compound  space group  system  functional  remark  result
NbZr<sub>2</sub>Te<sub>2</sub>  I4/mmm  -  rVV10  -  N(E) within ~0.2 eV of E<sub>F</sub> 0.553 states/eV per atom; G<sub>Hill</sub> 32.14 GPa; polycrystalline Young's modulus (Hill) 80.26 GPa; second-order elastic constant C<sub>11</sub> 144.9 GPa; second-order elastic constant C<sub>12</sub> 78.66 GPa; second-order elastic constant C<sub>13</sub> 17.03 GPa
Ti<sub>2</sub>Nb  Fd-3m  -  r2SCAN  doubtful: two programs disagree under PBEsol  N(E) within ~0.2 eV of E<sub>F</sub> 1.304 states/eV per atom
Ta3W2Ti  Cmm2  -  PBEsol  -  N(E) within ~0.2 eV of E<sub>F</sub> 1.145 states/eV per atom; G<sub>Hill</sub> 61.80 GPa; polycrystalline Young's modulus (Hill) 169.1 GPa; unscreened plasma energy averaged over polarisation directions 5.948 eV; bulk resistivity × MFP, directional mean 6.945 10⁻¹⁶ Ω m²; Poisson's ratio (Voigt–Reuss–Hill average) 0.368
Cu3AsSe3S  R3m  -  HSE12s  -  N(E) within ~0.2 eV of E<sub>F</sub> 0.118 states/eV per atom
Ga<sub>2</sub>Pt<sub>2</sub>ScCa  P-3m1  on the lattice of SrScPt2Ga2  r2SCAN  -  N(E) within ~0.2 eV of E<sub>F</sub> 0.579 states/eV per atom; unscreened plasma energy averaged over polarisation directions 5.174 eV; intraband plasma frequency ω<sub>p</sub> (E ∥ ab) 5.870 eV; c-axis Drude plasma frequency 3.376 eV; bulk resistivity × MFP, directional mean 12.29 10⁻¹⁶ Ω m²; in-plane ρλ product 9.893 10⁻¹⁶ Ω m²
NiPdGe  P4/nmm  -  PBEsol+SOC  -  N(E) within ~0.2 eV of E<sub>F</sub> 0.170 states/eV per atom
Ir<sub>4</sub>CaSrGe<sub>4</sub>  Cmmm  +0.5% biaxial strain in the (001) plane  PBEsol+SOC  -  N(E) within ~0.2 eV of E<sub>F</sub> 0.279 states/eV per atom
AlIn<sub>4</sub>PSb<sub>4</sub>  R3m  on the lattice of Ga4AlPSb4  r2SCAN  -  N(E) within ~0.2 eV of E<sub>F</sub> 0.022 states/eV per atom
ScRhPt2  P4/mmm  -  HSE06  -  N(E) within ~0.2 eV of E<sub>F</sub> 0.598 states/eV per atom; average band velocity magnitude at E<sub>F</sub> 5.646 10⁵ m/s
Hf3GaN2  Immm  -  optB88-vdW  -  N(E) within ~0.2 eV of E<sub>F</sub> 0.293 states/eV per atom
CrB-type YGe  Cmcm  +1.6% biaxial strain in the (001) plane  r2SCAN  -  N(E) within ~0.2 eV of E<sub>F</sub> 0.444 states/eV per atom; average band velocity magnitude at E<sub>F</sub> 5.066 10⁵ m/s; strain-induced change in total energy 6.362 meV/atom; average in-plane stress (σ<sub>xx</sub> + σ<sub>yy</sub>)/2 (tensile > 0) 2.746 GPa
Mo2C  R-3m  -  r2SCAN+rVV10  -  N(E) within ~0.2 eV of E<sub>F</sub> 0.515 states/eV per atom; average band velocity magnitude at E<sub>F</sub> 5.610 10⁵ m/s
CaAuMnSi2  I-4m2  -  HSE06  -  N(E) within ~0.2 eV of E<sub>F</sub> 0.195 states/eV per atom; electron spin polarization in an energy window around E<sub>F</sub> 20.54 %; G<sub>Hill</sub> 50.49 GPa; polycrystalline Young's modulus (Hill) 126.8 GPa; second-order elastic constant C<sub>11</sub> 157.2 GPa; second-order elastic constant C<sub>12</sub> 34.40 GPa
RuLaGe<sub>2</sub>  R-3m  on the lattice of LaNiGe2  r2SCAN  -  N(E) within ~0.2 eV of E<sub>F</sub> 0.544 states/eV per atom; average band velocity magnitude at E<sub>F</sub> 4.505 10⁵ m/s; bulk resistivity × MFP, directional mean 14.34 10⁻¹⁶ Ω m²; in-plane ρλ product 10.62 10⁻¹⁶ Ω m²; product of resistivity and electron mean free path along the c direction 48.01 10⁻¹⁶ Ω m²
Sn<sub>2</sub>In<sub>7</sub>  P-31m  +0.8% biaxial strain in the (11-20) plane  r2SCAN  doubtful  N(E) within ~0.2 eV of E<sub>F</sub> 0.436 states/eV per atom
Pb<sub>4</sub>GeSn<sub>3</sub>  Amm2  -  r2SCAN+rVV10  -  N(E) within ~0.2 eV of E<sub>F</sub> 0.161 states/eV per atom